clean rutile TiO2(110), ordered monolayer of the thiol C6HF5S (R-SH → RS* + H*, R = pentafluorophenyl, H* on a surface anion) by rev-vdW-DF2 (remark: not checked against measurements; sensitive to the slab's thickness; a small difference, which magnifies errors; at one density or more, not every molecule is bonded to the surface; at one density or more, protons moved, so the layer isn't quite the equation's product) => ΔE_rxn per additional molecule for a coverage change from 2.61 to 3.49 nm⁻² (exothermic if negative) -0.8 eV
Ir(111), with a quarter layer of O in fcc hollows (2×2), band of the skeletal bend at CH bonded to two C and Ir (the 2nd highest in wavenumber of 4 such; one mode per cell) at the reacting site after the step RuCp2 → Ru(C5H5)* + C5H5*, 1.0 nm² cell by r2SCAN+rVV10 (remark: not checked against measurements; the product may have lower forms) => infrared intensity I_⊥ (per cell, field perpendicular to the surface plane) 0.1 km/mol
GaN (10-10) slab with every top Ga bonded to one OH and every top N to one H, plus 2.0 adsorbed HF per nm², 0.99 nm² cell by r2SCAN+rVV10 (remark: a rebuilt layer, which a real surface needn't reach; from a provisional projection) => average ICOHP of the F-Ga bonds for added F coordinated to 1 Ga -5.70 eV, mean fluorine–gallium bond order (ICOBI) for added fluorine bound to 1 Ga 0.51
amorphous In-Ga-Zn-O (In:Ga:Zn = 3:1:1), In atom (bonded to 6 O; 3.65 Å from the defect) at an O vacancy holding one H (charge -1; as H on metal; the missing O was bonded to 2 In and 2 Zn; nearest metals Zn at 1.7 Å, Zn at 1.9 Å, In at 2.4 Å, Zn at 2.5 Å and Ga at 3.2 Å) by LAK on r2SCAN geometries (remark: such values missed their lab check, which had only other elements; a learned potential made the glass; it may ionize in a larger cell; metals trap two of the electrons, and in HSE06 such forms are almost never as stable as charge +1; includes a lasting rearrangement of the glass) => quadrupole coupling constant C_Q of ¹¹⁵In -168 MHz
gaseous WCp(CO), name: carbonyl(cyclopentadienyl)tungsten by binary-encounter-Bethe (BEB) theory on G0W0 levels//ωB97X-D3(BJ) (remark: not checked against measurements; a ground state's spin is unsure) => electron-impact ionisation rate coefficient for Maxwellian electrons at kT = 2 eV 1.6e-15 m³/s, electron-impact ionisation rate coefficient for Maxwellian electrons at kT = 3 eV 8.5e-15 m³/s, electron-impact ionisation rate coefficient for Maxwellian electrons at kT = 5 eV 4e-14 m³/s, electron-impact ionisation rate coefficient for Maxwellian electrons at kT = 10 eV 1.7e-13 m³/s
H3PO4 attack on a TaO(OH)2-OTaO(OH)2 cluster representing Ta2O5 with Ta–O bond rupture in aqueous medium, no further explicit waters, etchant at 1 mol/L, an alternative to the lowest path found, a path on which the metal first binds the new group by ωB97M-V/C-PCM//B3LYP-D4 (remark: this method missed its lab check; the metal has fewer neighbors than in many solids, so may react far more easily than its film; the metal may hold too few waters; ωB97M-V's barriers on metals are below measured ones; forms with a further bridge, which can be much lower, were left out) => free energy of activation ΔG_act (25 °C, max. rise from reactants or any prior minimum) 100.1 kJ mol⁻¹
aluminum (Fm-3m, cubic), freestanding 0.46 nm (111) film, 2 atomic layers by r²SCAN => electronic density of states at the Fermi energy, N(E_F) 0.582 states/(eV atom)
HfO2 (Pca21), F on O's site next to Y on Hf's site, charge -1, spin 1/2, on the O site with 3 Hf at a mean 2.10 Å, about C1 symmetry, nucleus: O with 4 Hf at 2.12 to 2.21 Å, 2.13 Å from the atom with the most spin by HSE (remark: this charge is never the stable one; the electron may be partly the host's own) => ¹⁷O A-tensor eigenvalue of smallest magnitude -2.66 MHz, ¹⁷O A-tensor eigenvalue of intermediate magnitude -3.50 MHz, ¹⁷O HFC principal value A_ii (greatest in magnitude) -25.4 MHz, A_iso^core(¹⁷O) 4.71 MHz